Calculated properties

Within PBEsol+D3(BJ), ordered Mg0.5Zn0.5O [P3m1] (remark: doubtful: it includes the strain energy of another functional's geometry) is found to have an energy per atom referenced to the Pna21 structure of 1.84 meV atom⁻¹.